Calculated properties

formula; space group; system; functional; remark; result
(101) surface of α-cristobalite SiO₂ with 4.9 Q³ silanols/nm²; -; "band of the C-C stretch of CH3 bonded to C (mixed with the rock of CH3 bonded to C; the lower in wavenumber of 2 such; 4 modes per cell) at the reacting site after the step O-H* + Hf(NEt2)4 → O-Hf(NEt2)3* + HNEt2, simulation cell of 1.6 nm²"; r²SCAN+rVV10; the product may have lower forms; "mean length of the stretching bonds 1.525 Å; Cartesian force constant between the bond's two atoms (along the bond) 17.6 eV/Å²; share of the named motion in the band 40 %"
wurtzite BeO; P6₃mc; W substitutional on Be (W_{Be}); DD-RSH-CAM; -; "zero phonon line (hole capture at charge +1) 5.95 eV; relaxation energy (hole capture at charge +1) 1.19 eV; mean phonon energy (hole capture at charge +1) 105 meV; lower bound on the Huang Rhys factor (hole capture at charge +1) 11.3; classical barrier to nonradiative capture (hole capture at charge +1) 4.72 eV; emission peak if radiative (hole capture at charge +1) 4.75 eV"
Ta adatom on W(100); -; -; transition-state theory on PBEsol with r²SCAN+rVV10's prefactor; the same calculation in r2SCAN+rVV10 missed its lab check on barriers; "rate per path of hopping in the second easiest direction (25 °C) 1.1e-18 s⁻¹; rate per path of hopping in the second easiest direction (100 °C) 1.4e-12 s⁻¹; rate per path of hopping in the second easiest direction (250 °C) 1.3e-05 s⁻¹; rate per path of hopping in the second easiest direction (400 °C) 0.096 s⁻¹"
ZrSiO4; I41/amd; F on O's site next to a vacancy of Zr, charge -1, atom: Si with 3 O at 1.60 to 1.61 Å and 1 F at 1.62 Å, 1.6 Å from the defect; HSE06 ΔSCF on r²SCAN geometries; "such values missed their lab check; the frozen core may make Si's shifts 10 to 20% too large"; core-level Si 2p binding-energy shift (relative to the perfect crystal) 0.51 eV
gaseous BI2; -; name: boron diiodide; G0W0@ωB97X-D3(BJ)//ωB97X-D3(BJ); not checked against measurements; "binding energy of occupied level 7 (counted from the highest, with levels of like energy grouped) 12.4 eV; binding energy of occupied level 8 (counted from the highest, with levels of like energy grouped) 12.7 eV; binding energy of occupied level 9 (counted from the highest, with levels of like energy grouped) 15.0 eV; binding energy of occupied level 10 (counted from the highest, with levels of like energy grouped) 15.6 eV; binding energy of occupied level 11 (counted from the highest, with levels of like energy grouped) 21.6 eV; binding energy of occupied level 12 (counted from the highest, with levels of like energy grouped) 22.4 eV"
In-Ga-Zn oxide (amorphous, 4:1:1 metal atomic ratio); -; "O atom (bonded to 3 In and 1 Ga; 2.77 Å from the defect) at an O vacancy holding two H (charge 0; as two H on metals; the missing O was bonded to 3 In and 1 Zn; nearest metals In at 2.2 Å, Zn at 2.2 Å, In at 2.3 Å, In at 2.5 Å and Ga at 3.2 Å)"; LAK on r²SCAN geometries; "such values missed their lab check; a learned potential made the glass"; quadrupole coupling C_Q of ¹⁷O 2.81 MHz
corundum (Al₂O₃); -; Zr substitutional on Al complexed with a Cl substitutional on O (Zr_{Al}–Cl_{O}), charge +1, spin 1/2, about C1 symmetry, nucleus: Al with 6 O at 1.80 to 1.99 Å, 3.18 Å from the atom with the most spin; r²SCAN on HSE06 geometries; the isotropic part lacks core polarization; "isotropic ²⁷Al hyperfine coupling a 14.8 MHz; axial ²⁷Al hyperfine coupling b (A∥ = a + 2b) 0.79 MHz"
tetragonal (P42/nmc) HfO2 with Sc on 6.25% of the cation sites and V on 6.25% of the cation sites; -; stress-free, one quasi-random Hf28Sc2V2O64 cell; r²SCAN+rVV10; "this method missed its lab check; the tetragonal cell is distorted, and is tetragonal only on average"; energy relative to the polar Pca21 phase 6.1 meV per formula unit
Si dangling bond with three N back-bonds plus an added F atom near the interface between Si₃N₄ and the polar faces of GaN; -; 5.1 Å into amorphous Si₃N₄ from interface 2 (N face, (000-1), of GaN); HISS; "one site in one model; the site was built around H, so may be tight; a lower structure may be missing; not checked against measurements"; "binding energy (positive if bound) relative to a free F atom (charge 0 before and after) 6.68 eV; binding energy (positive if bound) relative to a free F atom (Fermi level at the VBM of GaN) 4.75 eV; binding energy (positive if bound) relative to a free F atom (Fermi level at mid-gap of GaN) 6.68 eV; binding energy (positive if bound) relative to a free F atom (Fermi level at the CBM of GaN) 6.10 eV"
substitutional Mg_Hf defect at the (100) 180° domain wall of Pca2_1 HfO₂; -; defect of charge -2 at (0, 0, 0) in paraelectric parent coordinates, one per 51 Å² of wall, tetragonal pattern unreversed, polar layers unshifted, oxygen staying within its cation tetrahedron as the wall advances; r²SCAN+rVV10; "not checked against measurements; the fixed cell favours places midway through a step; depends on the cell's width; uncorrected for its images' field, which can attract the wall"; "barrier for the wall to step through the defect (easier direction) 0.304 eV; barrier for the wall to step through the defect (harder direction) 0.309 eV; highest overall climb for the wall to pass the defect (easier direction) 0.345 eV; highest overall climb for the wall to pass the defect (harder direction) 0.350 eV"
the reaction Ir(hfac)(CO)2* → Ir(CO)2* + hfac* on Ir(111) precovered with 11.2 Al per nm²; -; 1.61 nm² cell, hfac: hexafluoroacetylacetonate; r²SCAN+rVV10//rev-vdW-DF2; "the same calculation in rev-vdW-DF2 missed its lab check on clean surfaces' barriers; the surface itself rearranges; it may split as it lands; the search may have missed a lower arrangement of the layer; the saddle is mainly another motion than the bond's breaking; further bonds break past the saddle"; activation barrier from the adsorbed reactant 0.20 eV
zinc-blende GaAs; F-43m; interstitial Co (Coᵢ), ground-state configuration in each charge state; DFT (r2SCAN); -; "relaxation volume (charge +1, Fermi level at the valence band top) 6.7 Å³; relaxation volume (charge +1, Fermi level at the conduction band bottom) 24.4 Å³; slope of the formation energy with tensile biaxial strain in the (001) plane (charge +1, Fermi level at the valence band top) -34 meV/%; slope of the formation energy with tensile strain under uniaxial stress along [110] (charge +1, Fermi level at the valence band top) -17 meV/%"
ordinary O atom close to the interface between SiO₂ and the underlying Si(110); -; 0.6 Å into the amorphous SiO2 from interface 2, total charge +1, reaction: H in a bond of the channel → H on the interface's O; r²SCAN + transition-state theory with a kT/h prefactor; "one path at one site in one model; may include a change elsewhere in the stack; not checked against measurements"; "log10 of the zero-point-corrected forward rate per second (at 125 °C) -3.3; log10 of the zero-point-corrected forward rate per second (at 400 °C) 3.6; log10 of the zero-point-corrected reverse rate per second (at 125 °C) 0.8; log10 of the zero-point-corrected reverse rate per second (at 400 °C) 6.0"
zinc-blende BN; -; interstitial Cl (Clᵢ), charge state +1; DFT (r2SCAN); rough, as a distortion around the defect is nearly unstable; "stretching force constant between Cl and B (the nearest B) 40.8 eV/Å²; stretching force constant between Cl and N (the 2 nearest N) 15.7 eV/Å²"
cyclo[C(CH₂)CHCHCHCH]* + O* → cyclo[C(CH)CHCHCHCH]* + OH* on Rh(100); -; -; rev-vdW-DF2; -; "C-H distance in the transition state (breaking bond) 1.59 Å; H-O distance in the transition state (forming bond) 1.10 Å; magnitude of the transition state's imaginary frequency (rigid slab) 458 cm-1; net Bader charge on the adsorbate in the transition state -0.93 e; zero-point correction to the forward barrier -0.17 eV"
diamond(111):H at one monolayer, one H bonded to each outermost C atom; -; etch step (*C)3CH + CH3(g) → (*C)3C• + CH4(g) (CH3• taking H), in-plane cell area of 0.88 nm²; HSE06-D3(BJ)//r²SCAN+rVV10; not checked against measurements; "adsorption energy before reaction (negative if bound) -0.12 eV; reaction energy (from the separated reactants to the separated products) -0.29 eV; reaction energy (from the separated reactants to the adsorbed products, before desorption) -0.45 eV; desorption energy of the gaseous product 0.16 eV"